Ba2SrZr3O9 (P4/mmm) by rigid-ion Morse (force field) -> single-crystal elastic constant C44 77.76 GPa, ν_H 0.262, aggregate compressional wave velocity V_P 7.337 km s⁻¹, S-wave velocity of the polycrystalline material 4.169 km s⁻¹, elastic Debye temperature θ_D 564.0 K
LaAlSi (I4₁md), -2.4% equibiaxial strain in (001) by DFT-PBEsol -> calculated E_gap 0.00 eV
Si₂CGe (P3m1), [112̄0] axis strained uniaxially by +2.4% by DFT (LDA) -> density of states within about 0.2 eV of the Fermi energy 0.166 states/eV per atom
Hf2Se3S, sheet by DFT-PBEsol -> ΔH_f -1.38 eV atom⁻¹